DFT results

When the (110) surface of ScIrCoIn (F-43m) (8.9 Å film) is calculated with HSE06 (remark: doubtful: it includes the strain energy of another functional's geometry), the surface energy is 1.89 J/m².